Within harmonic transition-state theory on r2SCAN+rVV10//rev-vdW-DF2, the surface reaction CH2C(C)CH2_ads → CH2C(C)CH_ads + H_ads on single-crystal Ru(10-11) (remark: the same calculation in rev-vdW-DF2 missed its lab check on barriers) is found to have a log10 of the forward rate constant in s⁻¹ (200 °C) of 8.4, a log10 of the forward rate constant in s⁻¹ (300 °C) of 9.2, a log10 of the forward rate constant in s⁻¹ (400 °C) of 9.8 and a log10 of the backward rate constant in s⁻¹ (300 °C, per site at unit coverages) of 6.3.
ring opening of adsorbed cyclo[CCH(O)CCHCHCH] to CCHCHCHCCHO* on Mo(111) was studied in harmonic transition-state theory on r2SCAN+rVV10//rev-vdW-DF2 (remark: the same calculation in rev-vdW-DF2 missed its lab check on barriers), where its log10 of the forward rate constant in s⁻¹ (200 °C) equals 4.2, its log10 of the forward rate constant in s⁻¹ (300 °C) equals 5.8, its log10 of the forward rate constant in s⁻¹ (400 °C) equals 7.0 and its log10 of the backward rate constant in s⁻¹ (300 °C) equals 0.6.